## NaLa2TaO6 (R3)
r2SCAN results
average high-frequency dielectric constant: 4.157
zero-frequency electronic refractive index (directional average): 2.039
optical birefringence (extraordinary minus ordinary): -0.063

## CdLiVO4 (Cmcm), P = 5 GPa
LDA results
average high-frequency dielectric constant: 4.232
zero-frequency electronic refractive index (directional average): 2.057